When a Cr-for-W substitution (Cr_{W}) in tungsten nitride (WN) [Pm-3m, no. 221] is calculated with optB86b-vdW on r2SCAN geometries, the local magnetic moment on Cr is 0.84 μ_B.

We ran optB86b-vdW on r2SCAN geometries on a Cr-for-Ni substitution (Cr_{Ni}) in intermetallic NiAl [Pm-3m, no. 221] and found that its local magnetic moment on Cr is 2.31 μ_B.

When vacancy-mediated Cr diffusion in zirconium boride (ZrB2) [P6/mmm, no. 191] (replacing zirconium, with a zirconium-site vacancy as its partner) is calculated with RPBE on r2SCAN geometries, the Cr magnetic moment at the saddle point is 1.53 μ_B.

We ran optB86b-vdW on r2SCAN geometries on vacancy-mediated Cr diffusion in titanium nitride (Ti2N) [P4_2/mnm, no. 136] (replacing titanium, with a titanium-site vacancy as its partner) and found that its μ(Cr) in the lowest-energy state is 0 μ_B.